Simulation summary

Crystal; Space group; Case; Theory; Remark; Result
the aqueous cleavage of the Ga-As bond of Ga(OH)2(H2O)-AsH2 (a cluster model of GaAs) by HF; -; no further explicit waters, etchant at 1 mol/L, a path on which the metal first binds the new group; LC-ωPBE-D3(BJ)/SMD//B3LYP-D4; "this method missed its lab check; in ωB97M-V/SMD it lies below a neighboring minimum, so is no barrier from that side; the vibrations don't confirm a saddle; includes the metal's uptake of water; the metal may hold too few waters"; free energy of the third transition state (Ga-As bond breaking) with respect to the isolated reactants at 25 °C -17.2 kJ mol⁻¹
product complex of the gas-phase ligand exchange Co(tmeda)Cl2 + Zn(C2H5)2 → Co(tmeda)(C2H5)Cl + Zn(C2H5)Cl; -; "quartet; tmeda: tetramethylethylenediamine"; PBE0-D3(BJ)//ωB97X-D3(BJ); not checked against measurements; H − H(separated reactants) at 298 K -41.7 kJ mol⁻¹
reaction AlH2(acac)* → AlH(acac)* + H* on Al-terminated Ni2Al3(10-11); -; acac: acetylacetonate; r2SCAN+rVV10//rev-vdW-DF2; "this method puts whole depositions too far uphill; a bond is so stretched that an adsorbate may be little more than its pieces"; reaction energy relative to isolated adsorbed species, without coadsorbate interactions 0.06 eV
O_i defect in amorphous In-Ga oxide, cation ratio In:Ga = 3:1; -; site whose relaxed q = 0 state is a peroxy group, bonds in Å: first O to Ga 2.07, In 2.25 and In 2.61, second O to In 2.05 and 2.19; HISS; "a learned potential made the glass; not checked against measurements, and a related check on crystals missed; a single hole may be bound too weakly; one site in one model; includes a lasting rearrangement of the glass; a lower form of another sort isn't counted"; "(2-/-) level's depth below the conduction band minimum 0.99 eV; (2-/-) level relative to the valence band maximum 2.24 eV"
the aqueous cleavage of the Si-N bond of Si(NH2)2(OH)-NHSiH3 (a cluster model of silicon nitride) by acid hydrolysis with H3O⁺; -; 1 further explicit water, etchant at 1 mol/L, associative path; DLPNO-CCSD(T)/CBS//B3LYP-D4 plus ωB97M-V/SMD solvation; "this method missed its lab check; with so few waters the separated reactants lie too high, so the etchant seems too reactive"; "ΔG(separated reactants → adduct IM3) at 25 °C -77.5 kJ mol⁻¹; relative Gibbs energy of TS4 (Si-N bond breaking, 25 °C, separated reactants set to zero) -54.0 kJ mol⁻¹; Gibbs free energy of the product complex relative to the separated reactants at 25 °C -133.8 kJ mol⁻¹"
antiparallel bilayer of CdI2-type ZnCl2 on PtS2 in AbC CbA stacking; -; anion positions in capital letters, lowest plane first, strained to remove the lattice mismatch; r2SCAN+rVV10; not checked against measurements; "energy difference relative to the AbC AcB stacking configuration 57.36 meV per unit cell; van der Waals gap (distance between facing atomic planes) 3.695 Å; potential step ΔV (upper minus lower vacuum) 60.1 mV"
amorphous Ga-Zn oxide (Ga:Zn = 2:1); -; O atom (bonded to 2 Ga and 1 Zn at 1.84 to 1.85 Å), defect-free, quenched sample 8; r2SCAN; "such values missed their lab check; a learned potential made the glass"; "oxygen-17 quadrupolar coupling C_Q 5.16 MHz; asymmetry parameter of the nuclear quadrupole interaction 0.34"
cubic AlAs (aluminum arsenide); F-43m; under equibiaxial tensile strain in the (100) plane, relaxed along the normal; RPBE; -; "average biaxial true stress at 0.8% equibiaxial strain 0.82 GPa; average biaxial true stress at 2% equibiaxial strain 1.98 GPa; average biaxial true stress at 4% equibiaxial strain 3.72 GPa; average biaxial true stress at 6% equibiaxial strain 5.26 GPa; average biaxial true stress at 8% equibiaxial strain 6.60 GPa; average biaxial true stress at 10% equibiaxial strain 7.80 GPa"
(2×2)-O/Ru(0001) (0.25 ML, hcp hollow); -; "C atom (in CH3Zn; bonded to 3 H and Zn) of reacted ZnMe2 (split into CH3Zn (on Ru) and CH3 (on Ru)), adsorbed at a surface density of 0.99 × 10¹⁴ per cm²"; r2SCAN on r2SCAN+rVV10 geometries; other products may be lower; "ground-state QTAIM charge of C -0.39 e; Bader charge on C in the core-hole state, including the charge of the hole -1.16 e; Bader electrons gained by the adsorbate upon core-hole creation (overestimates the charge transfer) 0.63"
decomposition of Ni(CO)4* to Ni(CO)3* + CO* on the (111) face of NiSi terminated by both nickel and silicon and carrying 7.8 Ni adatoms per square nanometer; -; slab cell with a surface area of 1.16 nm²; RPBE//rev-vdW-DF2; "an adsorbed state may be short-lived; it may split as it lands; the saddle is mainly another motion than the bond's breaking"; forward barrier E_a,fwd, referenced to the adsorbed reactant 0.07 eV
zinc-blende gallium(III) phosphide; -; complex formed by an O substitutional on P and a S substitutional on P, charge +1, spin 1/2, about Cs symmetry, nucleus: O with 3 Ga at 2.00 to 2.01 Å, part of the defect, 2.84 Å from the atom with the most spin; HSE06; this charge is never the stable one; "¹⁷O A-tensor eigenvalue of smallest magnitude -125 MHz; intermediate-magnitude principal value of the ¹⁷O hyperfine tensor -125 MHz; largest-magnitude principal value of the ¹⁷O hyperfine tensor -153 MHz; core-polarization contribution to the ¹⁷O isotropic hyperfine coupling constant 5.16 MHz"
gas-phase ion-pair formation e⁻ + CoCp(CO)(thf) → CoCp(thf)⁻ (as loosely held pieces) + CO⁺ + e⁻; -; thf: tetrahydrofuran; B2GP-PLYP-D3(BJ)//ωB97X-D3(BJ); "not checked against measurements; a ground state's spin is unsure; spin-contaminated"; 0 K thermochemical threshold energy 15.06 eV
α-quartz silicon dioxide; -; complex formed by an As substitutional on Si and a Ga substitutional on Si, charge -1, spin 1/2, about C1 symmetry, nucleus: As with 4 O at 1.69 to 1.88 Å, part of the defect and with the most spin; HSE06; "this charge is never the stable one; the isotropic part lacks core polarization; in a test radical the isotropic part was over 25% off the all-electron value"; "isotropic hyperfine coupling to arsenic-75 4040 MHz; ⁷⁵As anisotropic HFCC (A∥ − A_iso)/2 90.1 MHz"
amorphous InZnO_x (In/Zn = 5/1); -; "O atom (bonded to 3 In and 1 Zn; 3.26 Å from the defect) at an O vacancy (charge 0; the missing O was bonded to 2 In and 2 Zn; nearest metals In at 1.6 Å, Zn at 1.9 Å, In at 2.2 Å, Zn at 2.7 Å and In at 3.8 Å)"; LAK on r2SCAN geometries; "such values missed their lab check; a learned potential made the glass; it may ionize in a larger cell"; oxygen-17 quadrupolar coupling C_Q -1.78 MHz
oxygen vacancy with 2 added hydrogen atoms near the interface of Al2O3 on Ga-terminated GaAs(001); -; 0.1 Å into the amorphous Al2O3 from interface 1, the upper cation-terminated (001) face of GaAs against Al2O3; HSE06; "one site in one model; this method missed its lab check"; isotropic HFCC (69Ga) of the atom with the largest spin population, charge state -1 2713.9 MHz
[Pt(C2O4)(OH)2(H2O)2] species in an aqueous medium; -; "octahedral, singlet, ligand bound by 2 carboxyl O; ligand, in any protonation state: oxalate"; ωB97M-V/SMD//B3LYP-D4 with no outer waters; -; "HOMO energy -10.383 eV; E(LUMO) (may correspond to a diffuse state) -0.396 eV; ΔG_solv (implicit solvent) -213.5 kJ mol⁻¹; total dipole moment 19.58 D"
hydrogen-terminated germanium (111) with one Ge-H bond per top-layer atom; -; etch step (*Ge)SiCl3 → *GeCl + SiCl2(g) (SiCl2 leaving), A_cell = 1.25 nm²; r2SCAN+rVV10; this method missed its lab check on desorption; energy change on reaction to the separated products 2.32 eV
HfAl2O5 with an amorphous structure; -; reaction Hf-O + HCl → Hf-Cl + H-O of one molecule with one Hf-O bond, in the reaction product, at one Hf–O bond (2.3 Å) selected for a low-lying transition state, attacked Hf with 7 O neighbours, leaving O with 2 Al and 1 Hf neighbours at 99° and 128° to the bond; r2SCAN+rVV10; "a learned potential made the glass; other bonds change too; the molecule falls apart with no barrier; the attacked bond doesn't fully break"; "internuclear distance r between the attacked hafnium and the leaving oxygen 2.43 Å; distance of the molecule's chlorine atom from the attacked hafnium atom 2.55 Å; separation of the migrating hydrogen from the molecule-derived chlorine 2.46 Å; distance of the transferred hydrogen atom from the leaving oxygen atom 0.98 Å"
a Ge vacancy near the interface of SiO2 on Si0.5Ge0.5(001) strained to Si; -; 3.7 Å into the Si0.5Ge0.5 from interface 1, at a site bonded to 1 Ge + 3 Si; HISS; "one site in one model; the same calculation in HSE06 missed its lab check"; energy of the 0/-1 transition level relative to the valence-band edge of Si0.5Ge0.5 0.78 eV
AlH(CH3)2/NiAl(110) adsorption system (Al/Ni-terminated, 7.5 CH3/nm² preadsorbed); -; slab cell with a surface area of 0.94 nm²; rev-vdW-DF2; "this method missed its lab check on clean surfaces; the layer rearranges into a lower form than its reference; an adsorbed state may be short-lived"; "surface binding energy of the adsorbate, E_b (negative if bound) -1.06 eV; change in adsorption energy relative to the clean surface (positive = weaker binding) 0.73 eV"
pristine Al(111); -; ordered monolayer of the amine C8H19N (R-NH2 → RNH2*, R = octyl), coverage 4.15 molecules nm⁻², 2 per surface cell; r2SCAN+rVV10 on rev-vdW-DF2 geometries; not checked against measurements; work function of the surface without the monolayer 4.15 eV
hexagonal La2O3; P-3m1; Hf on La's site next to interstitial O, charge -1, C3 but nearly C3v symmetry, local vibrational mode: the highest of 4, an asymmetric Hf-O-O stretch; r2SCAN; "its lab check passed, but had no case like this; the structure may be metastable in r2SCAN"; "harmonic wavenumber 746 cm⁻¹; harmonic wavenumber after ¹⁶O → ¹⁸O isotopic substitution of the defect's oxygen 719 cm⁻¹"
amorphous In-Ga-Zn oxide (In:Ga:Zn = 4:1:1); -; "O atom (of a hydroxyl; neighbours Zn at 2.06 Å (which has 4 O), Zn at 2.15 Å (4 O), In at 2.25 Å (6 O); H at 0.973 Å; 0.97 Å from the defect) at interstitial H (charge +1; as a hydroxyl; nearest metals Zn at 2.4 Å, Zn at 2.5 Å, In at 2.6 Å, Ga at 2.6 Å and Ga at 2.8 Å)"; r2SCAN with a full core hole; "such values missed their lab check; a learned potential made the glass"; "E_onset(with defect) − E_onset(without defect) for the same atom's O K-edge absorption 2.29 eV; change in oxygen K-edge X-ray absorption centroid energy from that of the same atom without the defect 0.63 eV"
clean m-ZrO2(-111); -; "O atom (bonded to C, and to Zr of the surface; O-C 1.16 Å, O-surface Zr 2.49 Å; one of 2 alike) of intact adsorbed dicobalt hexacarbonyl tert-butylacetylene, adsorbed at a surface density of 0.75 × 10¹⁴ per cm²"; r2SCAN+rVV10; at best metastable, as a reacted form is lower; z coordinate relative to the highest non-hydrogen atom of the slab without adsorbate 1.3 Å